Within LDA, ordered Cd0.5Zn0.5O (P3m1) is found to have a volume of 13.4 Å³ per atom.
Within LDA, ordered Cd0.75Hg0.25Te (P-43m) (+1% biaxial strain in the (001) plane) is found to have a volume of 33.4 Å³ per atom.